Relaxed structures from a DFT study of these cases:
- bulk polar (Pca21) Hf0.5Zr0.5O2; ordered alloy, stress-free
- bulk rock-salt TiN; stress-free
- bulk fcc Au; stress-free
- a shorted capacitor of polar (Pca21) Hf0.5Zr0.5O2 (001) on Ti-ended TiN(111) and under Au(111); 8 cation planes thick, ordered alloy, rock-salt TiN and fcc Au strained to fit the film, abrupt single-domain model

They can include metastable forms, forms that only their symmetry keeps from distorting, and reference structures, such as a clean host or a free molecule. Many lattices were held, and may come from another functional. Learned potentials proposed many of the starting structures, and made any amorphous part.

A periodic stack of film and electrode (50 Au, 24 Hf, 30 N, 96 O, 40 Ti and 24 Zr atoms), relaxed in r2SCAN+rVV10 with its third lattice vector free:
264
Lattice="5.2453 0 0 0.0046 15.1053 0 -1.5134 -1.9888 41.0586" pbc="T T T"
Zr 2.495 7.574 0.046
Hf 5.089 14.996 0.016
Zr 2.539 2.443 0.067
Hf 5.159 4.975 0.056
Hf 5.178 9.944 0.128
Zr 2.544 12.573 0.149
O 3.425 5.88 0.601
O 0.782 1.535 0.689
O 0.792 6.633 0.705
O 3.402 0.782 0.8
O 3.424 10.925 0.782
O 0.784 11.601 0.786
O 4.089 3.472 1.093
O 1.456 3.943 1.084
O 4.086 8.526 1.155
O 4.1 13.57 1.246
O 1.419 13.996 1.177
O 1.447 8.988 1.269
Hf 0.214 2.536 2.504
Zr 2.842 4.904 2.499
Hf 0.244 7.599 2.564
Zr 2.852 9.943 2.617
Hf 0.225 12.628 2.591
Zr 2.856 14.961 2.607
O 1.988 1.611 3.125
O 4.631 5.85 3.098
O 2.01 6.635 3.125
O 4.634 0.833 3.195
O 4.661 10.875 3.188
O 2.026 11.698 3.166
O 3.917 3.507 3.691
O 1.274 3.946 3.687
O 3.945 8.518 3.755
O 1.299 8.972 3.793
O 3.943 13.563 3.791
O 1.286 14.018 3.775
Zr 2.5 2.544 5.047
Hf -0.12 4.875 5.023
Hf -0.122 -0.15 5.092
Zr 2.505 7.571 5.092
Hf -0.113 9.911 5.093
Zr 2.505 12.613 5.114
O 3.321 0.779 5.608
O 0.711 1.602 5.639
O 3.342 5.806 5.589
O 0.699 6.627 5.614
O 3.327 10.834 5.614
O 0.701 11.668 5.653
O 4.06 3.488 6.249
O 1.41 3.949 6.247
O 4.053 8.517 6.294
O 1.407 8.969 6.304
O 4.054 13.562 6.308
O 1.406 14.016 6.303
Zr 2.846 -0.139 7.605
Hf 0.229 2.563 7.561
Zr 2.853 4.886 7.57
Hf 0.227 7.589 7.584
Zr 2.849 9.921 7.605
Hf 0.227 12.63 7.596
O 4.662 0.795 8.113
O 2.027 1.639 8.098
O 4.654 5.825 8.118
O 2.034 6.664 8.081
O 4.663 10.855 8.125
O 2.038 11.706 8.098
O 3.951 3.488 8.788
O 1.305 3.952 8.787
O 3.955 8.518 8.812
O 1.307 8.975 8.815
O 3.956 13.562 8.816
O 1.309 14.018 8.815
Hf -0.119 -0.155 10.09
Zr 2.501 2.547 10.092
Hf -0.12 4.872 10.075
Zr 2.505 7.576 10.104
Hf -0.118 9.906 10.092
Zr 2.508 12.615 10.107
O 3.304 0.75 10.56
O 0.678 1.633 10.591
O 3.312 5.783 10.573
O 0.68 6.658 10.591
O 3.309 10.813 10.57
O 0.678 11.698 10.588
O 4.043 3.483 11.316
O 1.394 3.959 11.314
O 4.042 8.513 11.327
O 1.397 8.986 11.327
O 4.045 13.555 11.322
O 1.398 14.026 11.322
Zr 2.858 -0.136 12.595
Hf 0.239 2.552 12.572
Zr 2.861 4.891 12.593
Hf 0.237 7.581 12.577
Zr 2.863 9.927 12.6
Hf 0.238 12.617 12.569
O 4.724 0.721 12.991
O 2.097 1.705 12.964
O 4.718 5.759 13.019
O 2.093 6.729 12.98
O 4.726 10.787 13.004
O 2.098 11.768 12.963
O 3.986 3.457 13.833
O 1.336 3.96 13.837
O 3.99 8.488 13.837
O 1.333 8.99 13.842
O 3.991 13.523 13.822
O 1.333 14.027 13.826
Hf -0.138 -0.147 15.021
Zr 2.504 2.509 15.028
Hf -0.135 4.88 15.036
Zr 2.501 7.556 15.031
Hf -0.133 9.921 15.037
Zr 2.504 12.589 15.012
O 3.175 0.588 15.192
O 0.558 1.756 15.236
O 3.185 5.644 15.243
O 3.18 10.673 15.215
O 0.569 11.825 15.244
O 0.571 6.779 15.273
O 3.984 13.488 16.343
O 1.348 14.058 16.349
O 3.992 3.424 16.37
O 1.347 3.992 16.366
O 3.989 8.453 16.362
O 1.348 9.021 16.375
O -0.494 0.605 17.319
O 2.169 1.761 17.297
Hf 0.271 2.409 17.309
Hf 0.253 7.446 17.321
O -0.469 10.669 17.314
Hf 0.258 12.489 17.298
Zr 2.871 -0.074 17.357
Zr 2.868 4.982 17.365
O -0.47 5.621 17.355
O 2.164 6.82 17.381
Zr 2.882 10.012 17.367
O 2.145 11.829 17.374
Au -0.153 13.921 19.708
Au 2.475 13.449 19.783
Au 1.951 3.851 19.887
Au -0.676 8.44 19.854
Au 1.61 1.006 20.022
Au -0.654 2.764 19.961
Au 1.937 9.555 20.011
Au 4.268 5.574 20.1
Au 1.648 6.723 20.079
Au 4.269 11.259 20.074
Au 3.731 0.901 22.037
Au 1.141 11.456 22.043
Au 1.07 -0.656 22.236
Au 1 2.421 22.331
Au 3.64 9.834 22.338
Au 3.735 13.006 22.264
Au 3.55 3.903 22.374
Au 0.889 5.374 22.372
Au 3.49 6.927 22.374
Au 0.902 8.395 22.387
Au 2.794 -0.603 24.441
Au 0.101 0.818 24.464
Au 2.763 2.301 24.514
Au 0.178 10.035 24.507
Au 2.772 11.487 24.455
Au 0.208 12.948 24.461
Au 0.121 3.873 24.586
Au 2.682 5.388 24.607
Au 0.026 6.921 24.618
Au 2.723 8.445 24.592
Au -0.779 -0.635 26.747
Au -0.732 11.514 26.738
Au 1.882 12.996 26.736
Au 1.843 0.841 26.753
Au -0.746 2.325 26.763
Au 1.882 3.836 26.807
Au -0.769 5.372 26.816
Au 1.849 6.928 26.801
Au -0.749 8.52 26.803
Au 1.89 10.023 26.763
Au 0.954 -0.599 29.08
Au 3.574 0.902 29.095
Au 0.954 2.395 29.094
Au 3.595 3.905 29.1
Au 0.987 5.44 29.091
Au 3.613 6.954 29.087
Au 0.987 8.486 29.074
Au 3.591 10.014 29.081
Au 0.964 11.507 29.082
Au 3.583 12.999 29.078
Ti -0.781 -0.593 31.225
Ti 1.843 0.921 31.233
Ti -0.781 2.427 31.235
Ti 1.844 3.933 31.229
Ti -0.771 5.441 31.217
Ti 1.85 6.955 31.216
Ti -0.77 8.473 31.208
Ti 1.853 9.982 31.215
Ti -0.766 11.5 31.22
Ti 1.849 13.012 31.223
N 2.715 -0.583 32.331
N 0.094 0.925 32.337
N 2.717 2.432 32.34
N 0.093 3.938 32.34
N 2.718 5.447 32.326
N 0.1 6.958 32.32
N 2.729 8.47 32.315
N 0.103 9.983 32.313
N 2.724 11.497 32.319
N 0.097 13.011 32.328
Ti 0.961 -0.585 33.534
Ti 3.588 0.928 33.535
Ti 0.974 2.436 33.541
Ti 3.593 3.942 33.543
Ti 0.972 5.449 33.542
Ti 3.598 6.956 33.521
Ti 0.98 8.473 33.513
Ti 3.607 9.98 33.515
Ti 0.967 11.492 33.514
Ti 3.591 13.013 33.534
N -0.767 8.459 34.747
N 1.853 9.978 34.737
N -0.79 -0.578 34.764
N 1.839 0.928 34.772
N -0.778 2.439 34.777
N 1.845 3.943 34.781
N -0.78 5.446 34.778
N 1.85 6.946 34.76
N -0.779 11.497 34.751
N 1.836 13.014 34.755
Ti 2.714 -0.585 36.003
Ti 0.083 0.918 36.017
Ti 2.706 2.432 36.028
Ti 0.1 3.942 36.033
Ti 2.731 5.439 36.039
Ti 0.111 6.955 35.994
Ti 2.716 8.457 35.982
Ti 0.107 9.984 35.978
Ti 2.701 11.507 35.964
Ti 0.097 13.01 35.985
N 1.002 8.48 37.146
N 3.622 9.974 37.132
N 0.942 -0.586 37.193
N 3.609 0.94 37.209
N 0.989 2.422 37.246
N 3.577 3.946 37.223
N 0.965 5.445 37.222
N 3.594 6.953 37.208
N 0.955 11.494 37.155
N 3.555 13.015 37.184
Ti 1.885 9.981 38.236
Ti -0.855 -0.594 38.326
Ti 1.886 0.866 38.3
Ti -0.757 2.466 38.289
Ti 1.801 6.988 38.332
Ti -0.715 8.463 38.252
Ti -0.799 11.509 38.267
Ti 1.742 13.002 38.325
Ti 1.857 3.934 38.369
Ti -0.762 5.452 38.374
O 2.809 8.523 39.404
O 0.186 10.022 39.401
O 2.689 -0.697 39.534
O 2.606 11.548 39.623
O -0.088 12.945 39.568
O -0.07 7.041 39.671

A periodic stack of film and electrode (50 Au, 24 Hf, 30 N, 96 O, 40 Ti and 24 Zr atoms), relaxed in r2SCAN+rVV10 with its third lattice vector free:
264
Lattice="5.2453 0 0 0.0046 15.1053 0 0.6225 -3.5097 42.0269" pbc="T T T"
Hf 0.159 5.075 0
O 2.977 1.137 0.849
O 0.356 1.452 0.861
O 1.341 6.423 0.983
O 4.081 11.298 1.012
O 1.554 3.735 1.148
O 4.229 4.036 1.234
O 4.303 8.59 1.229
O 1.666 9.114 1.224
O 1.612 13.595 1.23
O 4.212 13.978 1.155
Zr 2.67 -0.065 2.409
Hf 0.062 2.65 2.431
Zr 2.69 4.944 2.377
Hf 0.065 12.749 2.398
Hf 0.414 7.654 2.503
Zr 3.045 10.03 2.514
O 1.913 11.616 3.124
O 4.582 6.08 3.169
O 1.668 1.517 3.345
O 4.293 1.104 3.391
O 1.999 6.594 3.414
O 4.583 11.147 3.488
O 3.776 3.699 3.708
O 1.186 3.994 3.668
O 3.811 13.708 3.668
O 1.13 14.002 3.71
O 3.982 8.677 3.796
O 1.336 9.017 3.798
Hf 5.094 -0.01 4.937
Zr 2.502 2.545 4.918
Hf 5.137 5.021 4.931
Zr 2.528 12.615 4.921
Zr 2.577 7.671 5.061
Hf 5.194 9.98 5.069
O 3.46 6.008 5.803
O 3.432 11.015 5.837
O 0.842 11.613 5.841
O 3.403 0.982 5.854
O 0.777 1.521 5.867
O 0.81 6.601 5.851
O 4.169 3.648 6.243
O 1.513 3.924 6.223
O 4.158 13.7 6.236
O 4.144 8.652 6.345
O 1.502 8.988 6.345
O 1.533 13.978 6.251
Zr 2.822 -0.075 7.515
Hf 0.209 2.614 7.515
Zr 2.841 4.943 7.486
Hf 0.242 12.709 7.503
Hf 0.249 7.639 7.567
Zr 2.861 10.037 7.576
O 1.934 1.583 8.336
O 4.541 0.999 8.391
O 4.573 6.027 8.371
O 1.967 6.618 8.355
O 4.613 11.056 8.363
O 1.963 11.682 8.354
O 3.878 3.632 8.791
O 1.246 3.966 8.791
O 3.89 13.694 8.816
O 1.239 14.044 8.824
O 3.91 8.675 8.864
O 1.269 8.993 8.868
Zr 2.539 2.562 10.049
Hf 5.164 4.965 10.035
Hf 5.117 -0.067 10.07
Zr 2.561 7.638 10.073
Hf 5.169 10.009 10.078
Zr 2.533 12.697 10.079
O 0.753 1.584 10.839
O 3.465 6.011 10.897
O 0.835 6.574 10.946
O 3.442 11.024 10.886
O 0.822 11.631 10.89
O 3.43 0.963 10.966
O 4.125 3.636 11.297
O 1.487 3.947 11.342
O 4.174 8.657 11.403
O 1.531 8.976 11.401
O 4.114 13.685 11.389
O 1.475 14.031 11.372
Hf 0.205 2.63 12.551
Zr 2.852 4.966 12.569
Hf 0.289 7.66 12.618
Zr 2.899 10.017 12.623
Hf 0.245 12.671 12.595
Zr 2.82 -0.118 12.705
O 1.869 1.595 13.248
O 4.655 10.984 13.442
O 1.995 11.676 13.426
O 4.596 6.053 13.49
O 1.963 6.585 13.522
O 4.434 1.139 13.668
O 3.945 3.655 13.786
O 1.176 -1.052 13.881
O 1.322 3.912 13.884
O 3.979 13.56 13.909
O 3.987 8.619 13.951
O 1.369 9.002 13.953
Zr 2.651 2.369 14.971
Hf 5.237 4.921 15.067
Zr 2.461 12.805 15.141
Hf 4.867 -0.118 15.221
Zr 2.58 7.646 15.199
Hf 5.167 9.952 15.156
O 1.028 1.293 16.036
O 1.203 11.321 16.144
O 3.842 11.298 16.099
O 3.988 3.792 16.209
O 1.282 6.212 16.179
O 3.913 6.297 16.225
O 1.023 -1.315 16.383
O 1.374 3.679 16.428
O 3.799 1.316 16.522
O 1.281 8.781 16.475
O 3.945 8.811 16.479
O 3.765 -1.344 16.638
Zr 2.294 0.082 17.257
Hf 5.254 7.405 17.426
Hf 5.189 2.646 17.461
Zr 2.634 5.004 17.462
Hf 5.144 12.351 17.461
Zr 2.601 10.113 17.56
O 3.469 2.991 18.73
O 0.808 10.724 18.711
O 3.462 11.981 18.743
O 0.884 1.317 18.762
O 0.768 -1.546 18.918
O 3.359 -0.039 19.007
Ti 1.745 2.993 20.044
Ti 4.266 4.494 20.021
Ti 1.62 6.046 20.041
Ti 4.245 1.476 20.123
Ti 4.221 7.509 20.105
Ti 1.576 9.082 20.088
Ti 4.302 10.515 20.054
Ti 1.686 12.045 20.116
Ti 4.243 -1.553 20.156
Ti 1.594 -0.04 20.184
N 2.469 7.542 21.15
N 2.511 1.482 21.232
N 5.164 2.988 21.177
N 2.52 4.515 21.184
N 5.128 6.014 21.154
N 5.102 9.021 21.202
N 2.523 10.529 21.224
N 5.148 12.046 21.22
N 2.499 -1.541 21.263
N 5.109 -0.036 21.263
Ti 0.769 -1.545 22.438
Ti 3.4 -0.024 22.421
Ti 0.766 1.495 22.414
Ti 3.38 3.009 22.396
Ti 0.748 4.507 22.355
Ti 3.376 6.008 22.364
Ti 0.764 7.517 22.372
Ti 3.374 9.03 22.38
Ti 0.734 10.54 22.412
Ti 3.383 12.044 22.421
N 4.258 1.498 23.639
N 1.639 3.007 23.625
N 4.262 4.511 23.615
N 1.63 6.011 23.616
N 4.247 7.516 23.624
N 1.626 9.025 23.627
N 4.255 10.531 23.641
N 1.634 12.042 23.648
N 4.253 -1.547 23.652
N 1.633 -0.019 23.653
Ti 2.501 -1.542 24.883
Ti 5.122 -0.029 24.881
Ti 2.504 1.481 24.88
Ti 5.132 2.995 24.87
Ti 2.509 4.507 24.852
Ti 5.124 6.011 24.855
Ti 2.498 7.513 24.86
Ti 5.126 9.018 24.865
Ti 2.515 10.535 24.863
Ti 5.133 12.043 24.876
N 0.757 -1.541 26.082
N 3.379 -0.029 26.085
N 0.756 1.484 26.08
N 3.38 2.997 26.072
N 0.762 4.506 26.066
N 3.382 6.011 26.064
N 0.757 7.516 26.065
N 3.38 9.024 26.068
N 0.759 10.533 26.068
N 3.382 12.049 26.075
Ti 4.257 -1.544 27.172
Ti 1.635 -0.025 27.181
Ti 4.257 1.489 27.18
Ti 1.632 2.998 27.179
Ti 4.254 4.504 27.174
Ti 1.633 6.01 27.168
Ti 4.255 7.516 27.168
Ti 1.633 9.03 27.165
Ti 4.251 10.541 27.173
Ti 1.633 12.047 27.176
Au 2.507 -1.565 29.312
Au 5.127 -0.056 29.31
Au 2.5 1.459 29.317
Au 5.132 2.978 29.314
Au 2.508 4.496 29.315
Au 5.134 6.018 29.316
Au 2.51 7.528 29.31
Au 5.13 9.038 29.304
Au 2.511 10.53 29.305
Au 5.131 12.032 29.315
Au 4.241 -1.527 31.644
Au 1.587 -0.069 31.641
Au 4.211 1.45 31.62
Au 1.617 2.992 31.617
Au 4.255 4.52 31.609
Au 1.65 6.081 31.602
Au 4.248 7.618 31.615
Au 1.58 9.118 31.629
Au 4.202 10.622 31.647
Au 1.624 12.077 31.643
Au 3.391 3.014 33.829
Au 0.791 4.572 33.804
Au 3.41 6.094 33.817
Au 3.323 -0.06 33.913
Au 0.72 1.465 33.85
Au 0.748 7.611 33.855
Au 3.308 9.14 33.877
Au 0.677 10.65 33.917
Au 0.732 -1.559 33.973
Au 3.353 12.138 33.975
Au 2.517 1.576 36.045
Au 5.193 3.101 36.031
Au 2.556 4.583 36.028
Au 5.092 0.053 36.123
Au 5.168 6.068 36.055
Au 2.536 7.545 36.076
Au 5.081 9.056 36.088
Au 2.428 10.581 36.149
Au 5.01 -3 36.324
Au 2.42 -1.493 36.319
Au 1.661 0.355 38.338
Au 4.26 1.759 38.344
Au 1.666 3.193 38.337
Au 4.285 4.552 38.328
Au 4.338 -1.139 38.407
Au 1.634 6.038 38.356
Au 4.217 7.407 38.403
Au 1.562 8.852 38.39
Au 4.201 10.255 38.372
Au 1.629 11.797 38.408
O 4.155 -1.65 40.544
O 1.517 -2.824 40.553
O 1.506 0.368 40.651
O 4.147 10.341 40.666
O 1.699 4.826 40.819
O 4.333 5.933 40.852
Zr 2.423 -1.28 41.511
O 1.888 7.932 41.521
Hf 5.053 -3.151 41.567
O 4.471 2.709 41.595
Zr 3.411 4.411 41.74
Hf 0.793 6.289 41.809
Zr 3.432 9.079 41.989
